Simulation summary

three-coordinated Si defect (2 × Si, 1 × O neighbors) near the interface of Si(001) with HfO2, 0.4 Å into the Si from interface 1, the upper (001) face of Si against HfO2, total charge 0, reaction: Si-H + H′2 → Si-H′ + HH′ by HISS + transition-state theory with a kT/h prefactor (remark: one path at one site in one model; the products have a lower arrangement; the same calculation in HSE06 missed its lab check) -> log10 of the zero-point-corrected reverse rate per second (at 125 °C) -13.1, log10 of the zero-point-corrected reverse rate per second (at 400 °C) -2.2